[DFT-r2SCAN] Ba2Pt6SnSb (C2/m, No. 12): DOS at the Fermi level (SOC included) = 0.43 per eV per atom
[r2SCAN+rVV10 shifted to the HSE06 gap] IrSe2 (P-1, No. 2): direct-transition absorption onset at α = 10 × 10⁴ cm⁻¹ = 1.68 eV, absorption coefficient at 589 nm from direct transitions = 21 per μm
[r2SCAN+U+rVV10] KPbMn2Br8 (P-3): formation enthalpy = -1.1 eV atom⁻¹
[DFT-r2SCAN] CoGaRhS4 (P4_122, No. 91): electric field gradient (EFG) Vzz at cobalt nuclei = -2.52 ×10²¹ V/m², EFG asymmetry parameter η at the Co site = 0.42, magnitude of CQ(Co) = 25.6 MHz, highest Co NQR frequency = 5.39 MHz, electric field gradient (EFG) Vzz at gallium nuclei = -1.08 ×10²¹ V/m², EFG asymmetry parameter η at the Ga site = 0.95